Simulation summary

We ran r2SCAN on Pt₃Te₂ [R32] and found that its volume per atom is 21.3 Å3/atom.

When Ca4NSbTe [Cmcm] is calculated with LDA, the volume per atom is 24.6 Å3/atom.